{"formula": "SrPdAuSi2", "sg": "I-4m2", "case": "(100) surface, 4.3 Å film", "xc": "HSE06 hybrid DFT", "remark": "doubtful", "work function φ [eV]": 3.70}
{"formula": "BaCaLa", "sg": "P4/nmm", "case": "(100) surface, 9.8 Å film", "xc": "r2SCAN meta-GGA", "work function φ [eV]": 2.55}
{"formula": "WB4", "sg": "P63/mmc", "case": "(10-10) surface, 5.1 Å film", "xc": "r2SCAN+SOC", "work function φ [eV]": 4.50}
{"formula": "TiNb₂Ru₃(101̄0) surface", "sg": "P3̄m1", "case": "7.6 Å film", "xc": "HISS", "work function φ [eV]": 3.74}